Computed values

Crystal, Space group, Case, Method, Remark, Result
LuGaO3, P6_3/mmc, (0001) in-plane biaxial strain of +0.5%, TPSS, doubtful, "energy relative to the unstrained cell 0.356 meV/atom; mean in-plane stress, positive in tension 1.107 GPa"
MnFeCoNi, P2/m, -2.25% biaxial strain in the (001) plane, MEAM (force field), -, "energy relative to the unstrained cell 13.24 meV/atom; mean in-plane stress, positive in tension -8.674 GPa"
La2ScAlO6, R-3, (0001) in-plane biaxial strain of +1.6%, SevenNet-0 (machine-learned potential), -, "energy relative to the unstrained cell 6.499 meV/atom; mean in-plane stress, positive in tension 5.206 GPa"
FeCoW2O8, P2, (001) in-plane biaxial strain of +1%, MACE-MPA-0 (machine-learned potential), -, "energy relative to the unstrained cell 1.433 meV/atom; mean in-plane stress, positive in tension 1.918 GPa"
α-cristobalite SiO2, P4_32_12, +1% uniaxial deformation along [110], non-SCC DFTB (tight binding), -, "energy relative to the unstrained cell 0.265 meV/atom; uniaxial stress, positive in tension 0.638 GPa"
Ti4ZnPbC2, P-6m2, -1% uniaxial deformation along [11-20], MACE-MPA-0 (machine-learned potential), -, "energy relative to the unstrained cell 0.944 meV/atom; uniaxial stress, positive in tension -2.059 GPa"
Ti3Pt2CuAl6, Imm2, (010) in-plane biaxial strain of +2%, EAM (force field), -, "energy relative to the unstrained cell 3.805 meV/atom; mean in-plane stress, positive in tension 1.744 GPa"
8H-ZnS, -, (10-10) in-plane biaxial strain of +1%, PBEsol, -, "energy relative to the unstrained cell 1.445 meV/atom; mean in-plane stress, positive in tension 1.371 GPa"
Fe2O3, R-3c, (10-10) in-plane biaxial strain of +0.5%, MACE-MPA-0 (machine-learned potential), -, "energy relative to the unstrained cell 0.436 meV/atom; mean in-plane stress, positive in tension 1.282 GPa"
wurtzite SiGe, P6_3mc, -2% uniaxial deformation along [1-100], r2SCAN, -, "energy relative to the unstrained cell 4.516 meV/atom; uniaxial stress, positive in tension -3.407 GPa"
TiCoSi, P-62m, -1% uniaxial deformation along [1-100], PET-OMat-S (machine-learned potential), -, "energy relative to the unstrained cell 0.958 meV/atom; uniaxial stress, positive in tension -2.268 GPa"
HfZrO4, I-4m2, +1.5% shear strain between [110] and [001], vdW-DF-cx, -, energy relative to the unstrained cell 0.211 meV/atom; shear stress 0.318 GPa
In3PAs2, I-4m2, (001) in-plane biaxial strain of +1.5%, SevenNet-l3i5 (machine-learned potential), -, "energy relative to the unstrained cell 2.962 meV/atom; mean in-plane stress, positive in tension 1.097 GPa"
HfSnO4, P2_1/m, (010) in-plane biaxial strain of -0.5%, PET-OMat-S (machine-learned potential), -, "energy relative to the unstrained cell 0.463 meV/atom; mean in-plane stress, positive in tension -1.256 GPa"
CaFCl, P4/nmm, "+1.5% (001) biaxial strain, out-of-plane dimension fixed", r2SCAN+D3(BJ), -, "energy relative to the unstrained cell 2.737 meV/atom; mean in-plane stress, positive in tension 2.115 GPa"
CdZn5S5Se, P3m1, "+2% (11-20) biaxial strain, out-of-plane dimension fixed", MACE-MPA-0 (machine-learned potential), -, "energy relative to the unstrained cell 7.646 meV/atom; mean in-plane stress, positive in tension 2.685 GPa"